Q: What does r2SCAN meta-GGA give for La<sub>2</sub>Ag<sub>4</sub>ZnIn<sub>3</sub> intermetallic (Amm2, No. 38) (+4.5% [100]/[010] shear strain) (remark: doubtful)?
A: The N(E) within ~0.2 eV of E<sub>F</sub> is 0.602 states/eV per atom.

Q: What does DFT (PBEsol) give for Ag<sub>3</sub>AuSe<sub>2</sub> (silver gold selenide) (R-3c, No. 167) (remark: without LO-TO splitting)?
A: The highest optical phonon frequency at Γ is 228 cm-1.

Q: What does DFT (PBEsol) give for Zr<sub>2</sub>N (zirconium nitride) (I4<sub>1</sub>/amd, No. 141) (+4.5% biaxial strain parallel to (001)) (remark: without LO-TO splitting)?
A: The highest optical phonon frequency at Γ is 572 cm-1.

Q: What does HSE06 hybrid DFT give for ZrNbMo4 (P-3m1) (remark: without LO-TO splitting)?
A: The highest optical phonon frequency at Γ is 272 cm-1.